Computed values

Task: estimate the r2SCAN result for a Pt_Ga center in ZB GaAs (defect charge of +1) (remark: rough, as its electronic state depends on the k-points; rough, as its distortion may be an artifact of one k-point).
Answer: distance from Pt to As (the 2 nearest As) 2.41 Å and distance from Pt to As (the 3rd to 4th nearest As) 2.43 Å